According to r²SCAN, an In atom (bonded to 6 O; 3.96 Å from the defect) at an O vacancy holding one H (charge -1; as H on metal; the missing O was bonded to 1 In and 2 Zn; nearest metals Zn at 1.2 Å, In at 1.9 Å, Zn at 2.1 Å, Ga at 3.1 Å and Zn at 3.7 Å) in underdense amorphous InGaZnO$_4$ of density 5.53 g/cm³ (remark: such values missed their lab check, which had only other elements; a learned potential made the glass; metals trap two of the electrons, and in HSE06 such forms are almost never as stable as charge +1; includes a lasting rearrangement of the glass) has a quadrupole coupling C_Q of ¹¹⁵In of 111 MHz and a field-gradient asymmetry η of 0.33.